First-principles data

[G0W0 with spin-orbit coupling] ordered Mg0.8Cd0.2Te [P3m1]: calculated band gap E_g = 2.74 eV